Computed values

Task: estimate the r2SCAN result for BaMnP2S8(11-20) (space group P-3) (8.7 Å film).
Answer: largest single-site spin moment (m_max) 3.868 μB